compound, space group, system, functional, remark, principal ¹⁷O hyperfine value (smallest in size) [MHz], principal ¹⁷O hyperfine value (middle in size) [MHz], principal ¹⁷O hyperfine value (largest in size) [MHz], core-polarization part of the isotropic ¹⁷O hyperfine coupling [MHz]
α-aluminium oxide, R3̄c, "C_Al–V_Al complex, charge 0, spin 1, about C1 symmetry, nucleus: O with 3 Al at 1.87 to 1.94 Å, 5.09 Å from the atom with the most spin", HSE06, the ground state is unsure, 35.1, 35.5, -148, 51.1
monoclinic hafnium dioxide, -, "C_O–N_O complex, charge 0, spin 1/2, on the O site with 4 Hf at a mean 2.20 Å and the O site with 3 Hf at a mean 2.08 Å, about C1 symmetry, nucleus: O with 3 Hf at 2.02 to 2.14 Å, 3.1 Å from the atom with the most spin", HSE06, this charge is never the stable one, -2.21, -2.43, -7.64, 1.30
beta-gallia, C2/m, "Mg_Ga center, charge +1, spin 1, on the Ga site with 6 O at a mean 2.00 Å, about C1 symmetry, nucleus: O with 2 Ga at 1.90 Å and 1 Mg at 2.07 Å, 3.0 Å from the atom with the most spin", HSE06, -, 7.67, 9.26, -126, 38.9
hexagonal lanthanum(III) oxide, P3̄m1, "N_O–V_La complex, charge +1, spin 1/2, on the O site with 4 La at a mean 2.39 Å, about C1 symmetry, nucleus: O with 1 N at 1.37 Å and 3 La at 2.55 to 2.58 Å, 1.37 Å from the atom with the most spin", HSE06, -, 9.01, 11.2, -64.4, 18.6
wurtzite zinc(II) oxide, P6₃mc, "Cu_Zn–Hᵢ complex, charge +1, spin 1/2, about Cs symmetry, nucleus: O with 4 Zn at 1.97 to 1.98 Å, 5.14 Å from the atom with the most spin", HSE06, -, -0.71, -0.72, -3.11, 0.60
rutile TiO2, P42/mnm, "vacancy of O, charge 0, spin 1, about C1 symmetry, nucleus: O with 3 Ti at 1.75 to 2.03 Å, 5.78 Å from the atom with the most spin", HSE06, -, 0.68, 3.67, 4.91, -0.69
HfSiO4, I41/amd, "Si on Hf's site, charge -1, spin 1/2, about C1 symmetry, nucleus: O with 1 Si at 1.59 Å and 1 Hf at 2.08 Å, 2.7 Å from the atom with the most spin", HSE06, -, -50.5, -50.6, -65.6, 3.10
α-quartz SiO2, P3221, "B on Si's site next to interstitial H, charge -1, spin 1/2, about C1 symmetry, nucleus: O with 2 Si at 1.60 to 1.63 Å, 2.35 Å from the atom with the most spin", HSE06, this charge is never the stable one, -23.9, -24.1, -36.0, 2.49
bixbyite indium sesquioxide, Ia3̄, "S_O center, charge +3, spin 1/2, about C1 symmetry, nucleus: O with 4 In at 2.20 to 2.26 Å, 2.78 Å from the atom with the most spin", HSE06, this charge is never the stable one, 1.62, 1.64, -63.0, 18.9
rock-salt magnesia, -, "V_Mg–V_O complex, charge -1, spin 1/2, about C4v symmetry, nucleus: O with 6 Mg at 2.09 to 2.14 Å, 2.09 Å from the atom with the most spin, mean of 4 alike", HSE06, -, -18.5, -18.5, -29.2, 2.49
wurtzite AlN, P63mc, "O on N's site next to a vacancy of N, charge +1, spin 1/2, about Cs symmetry, nucleus: O with 4 Al at 1.90 to 1.99 Å, part of the defect, 1.99 Å from the atom with the most spin", HSE06, -, -98.2, -99.1, -122, 4.45
InGaZnO4, P2/m, "Tc dopant on a Ga site, Ga and Zn ordered in rows, charge +3, spin 1/2, about Cs symmetry, nucleus: O with 1 Tc at 1.84 Å and 3 In at 2.34 to 2.38 Å, 1.84 Å from the atom with the most spin", HSE06, -, 8.32, 14.9, -36.1, 9.46
tetragonal SrTiO3, I4/mcm, "Mg on Ti's site, charge -1, spin 1/2, about C1 symmetry, nucleus: O with 2 Ti at 1.88 to 2.03 Å and 2 Sr at 2.63 to 2.66 Å, 2.77 Å from the atom with the most spin", HSE06, this charge is never the stable one; some of the distortion may be the host's own, 0.90, 1.61, -7.77, 2.26
m-zirconium oxide, -, "As_Zr center, charge -2, spin 1/2, about C1 symmetry, nucleus: O with 3 Zr at 2.05 to 2.16 Å, 2.42 Å from the atom with the most spin", HSE06, this charge is never the stable one, -19.7, -20.1, -33.9, 3.08
disilicon dinitride oxide (Si₂N₂O), Cmc2₁, "V_O center, charge +1, spin 1/2, about Cs symmetry, nucleus: O with 2 Si at 1.62 to 1.63 Å, 3.62 Å from the atom with the most spin, mean of 2 alike", HSE06, this charge is never the stable one, -2.94, -3.03, -4.07, 0.19
HfZrO4, Pc, "Cu on Hf's site, polar orthorhombic phase, Hf and Zr in alternate (001) planes, charge -1, spin 1, about C1 symmetry, nucleus: O with 1 Cu at 2.07 Å, 2 Zr at 2.14 to 2.28 Å and 1 Hf at 2.25 Å, 2.07 Å from the atom with the most spin", HSE06, -, -12.2, -12.5, -44.3, 8.66
ZrSiO4, I41/amd, "N on O's site, charge 0, spin 1/2, about Cs symmetry, nucleus: O with 1 Si at 1.63 Å and 2 Zr at 2.13 to 2.27 Å, 3.07 Å from the atom with the most spin, mean of 2 alike", HSE06, -, -0.09, -0.26, -4.74, 1.08
4H-silicon carbide, -, "Oᵢ center, 4H polytype, charge +1, spin 1/2, about Cs symmetry, nucleus: O with 1 C at 1.39 Å and 2 Si at 1.76 Å, part of the defect, 1.39 Å from the atom with the most spin", HSE06, -, 6.17, 7.18, -23.7, 6.33
cubic Y2O3, Ia-3, "vacancy of O next to a vacancy of O, charge +1, spin 1/2, about C2 symmetry, nucleus: O with 4 Y at 2.18 to 2.35 Å, 5.45 Å from the atom with the most spin, mean of 2 alike", HSE06, -, -5.08, -5.12, -7.90, 0.64